DFT results

MgIn3 (P4/mmm) by DFT-r2SCAN -> calculated band gap 0.00 eV
Ge2La4Sn5 (P2/m) by DFT-r2SCAN -> elastic constant (C46) 4.9 GPa
CoAs2Te2O10 (P-1) by r²SCAN+U -> gap slope with pressure 0.5 meV/GPa, calculated gap slope with log volume -0.06 eV, log moment slope with log volume 0.00, hydrostatic bulk modulus 118 GPa
SSbU (P4/nmm) by DFT-r2SCAN -> states at the Fermi level per eV per atom of its element (U 6d) 0.099, states at the Fermi level per eV per atom of its element (U 5f) 1.08, states at the Fermi level per eV per atom of its element (Sb 5s) 0.042, states at the Fermi level per eV per atom of its element (Sb 5p) 0.22, states at the Fermi level per eV per atom of its element (S 3p) 0.036
Ca5Au3 (I4/mcm) by DFT-r2SCAN -> reflectance (450 nm) 70 %, reflectance (550 nm) 73 %, reflectance (633 nm) 71 %, reflectance (650 nm) 70 %
FeMnTe2 (P-4m2) by r²SCAN+rVV10 -> field gradient Vzz (Te) -7.08 ×10²¹ V/m², field gradient's asymmetry (Te) 0.85
Ca3MgO4 (P4/mmm) by DFT-HSE06 -> calculated least direct gap 5.51 eV, calculated band gap with spin-orbit coupling 5.49 eV
Zr4C2BiS (P-6m2) by DFT-r2SCAN -> interband ε2 (0.5 eV) 41, interband ε2 (0.75 eV) 39, interband ε2 (1 eV) 35, interband ε2 (1.25 eV) 29, interband ε2 (1.5 eV) 24, interband ε2 (2 eV) 17
HgSn2Bi2 (I4/mmm) by r²SCAN+rVV10 -> calculated band gap with spin-orbit coupling 0.00 eV
LaO4Ta (Pbca) by r²SCAN shifted to the HSE06 gap -> onset of direct absorption at 1 per μm 4.93 eV, calculated onset above band gap 0.73 eV, onset of direct absorption at 10 per μm 5.17 eV, direct absorption at 589 nm 0.00 per μm, efficiency of an ideal solar cell 0.5 μm thick by direct absorption 0.0 %
AuS3SeSn2 (R-3m) by r²SCAN+rVV10 -> formation energy -0.33 eV/atom
AgTe8V4 (F-43m) by r²SCAN+rVV10 -> formation energy -0.43 eV/atom
K2AsP2 (Fmmm) by r²SCAN+rVV10 -> energy above hull 15 meV/atom, cohesive energy 2.94 eV/atom, density 2.47 g/cm³
STe5Ti4 (C2/m) by DFT-r2SCAN -> states at Fermi level with spin-orbit coupling 0.41 per eV per atom
B5IMg8N10 (Imma) by DFT-r2SCAN -> field gradient Vzz (I) 21.8 ×10²¹ V/m², field gradient's asymmetry (I) 0.35, quadrupole coupling size (I) 363 MHz, highest NQR line (I) 106 MHz
HfIn2Sc9 (P4/mmm) by DFT-r2SCAN -> mean Bader charge (Sc) 0.86 e, mean Bader charge (Hf) -2.73 e, mean Bader charge (In) -2.36 e
Co2Si2U (I4/mmm) by DFT-r2SCAN -> formation energy -0.62 eV/atom
HIO3 (P212121) by r²SCAN+rVV10 -> electron mass (along c) 1.1 m_e, electron mass (along a) 2.1 m_e, electron mass (along b) 2.3 m_e
CaIn4Mg6 (P-6m2) by DFT-r2SCAN -> absorption of a small sphere in water (400 to 700 nm) 9.6 μm²/μm³, absorption of a small sphere in water (700 to 1350 nm) 4.1 μm²/μm³
C16H22N2O4S (P1) by r²SCAN+rVV10 shifted to the HSE06 gap -> refractive index at long wavelengths 1.83, electronic permittivity 3.35, refractive index at 589 nm 2.04, birefringence at long wavelengths 0.595, birefringence at 589 nm 1.029, onset of direct absorption at 1 per μm 2.52 eV
CoLa4Ru3Si4 (P-4m2) by DFT-r2SCAN -> interband ε2 (0.5 eV) 26, interband ε2 (0.75 eV) 27, interband ε2 (1 eV) 26, interband ε2 (1.25 eV) 24, interband ε2 (1.5 eV) 17, interband ε2 (2 eV) 17
ThAu2In (Fm-3m) by DFT-r2SCAN -> electrons per atom (filled shells, Th 6d) 2.9, band centre from the Fermi level (filled shells, Th 6d) -3.27 eV, electrons per atom (filled shells, Th 5f) 0.6, band centre from the Fermi level (filled shells, Th 5f) -2.41 eV, electrons per atom (filled shells, Au 5d) 9.5, band centre from the Fermi level (filled shells, Au 5d) -5.04 eV
IrMoSi (Pnma) by DFT-r2SCAN -> resistivity times mean free path along worst axis 66.5 ×10⁻¹⁶ Ω m²
Fe3W (Immm) by DFT-r2SCAN -> formation energy 0.13 eV/atom
Al6RhSi2 (P-62m) by DFT-r2SCAN (remark: metallic, and in good metals electrons carry most of the heat) -> bulk over shear modulus 1.56, longitudinal sound speed 7.27 km/s, transverse sound speed 4.27 km/s, mean sound speed 4.73 km/s, Debye temperature 562 K, minimum lattice thermal conductivity 1.4 W/(m K)
GeZr (Fm-3m) by DFT-r2SCAN -> formation energy -0.85 eV/atom
LuAg2ScO4 (P-3m1) by DFT-r2SCAN -> electron density of states mass 0.66 m_e, effective density of conduction states at 300 K 1.3e+19 per cm³, distance to the next conduction band 1.24 eV, hole mass 2.0 m_e, hole density of states mass 7.3 m_e, effective density of valence states at 300 K 5e+20 per cm³
CaMg2Sb2 (P-3m1) by r²SCAN+rVV10 -> hole mass (in the ab plane) 0.75 m_e, hole mass (along c) 0.15 m_e
Mo5Ti2 (R-3m) by DFT-r2SCAN -> bulk modulus 220 GPa
Li3CrO4 (P212121) by r²SCAN+U -> energy above hull 6 meV/atom, density 2.67 g/cm³
La5SSn3 (P63/mcm) by DFT-r2SCAN -> plasma frequency 1.31 eV, rms Fermi velocity 2.06 ×10⁵ m/s, resistivity times mean free path 63.1 ×10⁻¹⁶ Ω m², lowest plasma frequency 1.21 eV, highest plasma frequency 1.51 eV, resistivity times mean free path along best axis 49.3 ×10⁻¹⁶ Ω m²
La2Pd3Sn4Zn (P-4m2) by DFT-r2SCAN -> interband ε2 (0.5 eV) 54, interband ε2 (0.75 eV) 29, interband ε2 (1 eV) 21, interband ε2 (1.25 eV) 16, interband ε2 (1.5 eV) 14, interband ε2 (2 eV) 17